r²SCAN run on monoclinic Ag4Au4Al (Cm), -1% biaxial strain in the (001) plane finished: volume = 17.0 Å³ per atom
GGA-PBEsol run on Nb7Ge (I4/mmm) finished: density of states within about 0.2 eV of the Fermi level = 1.097 states/eV per atom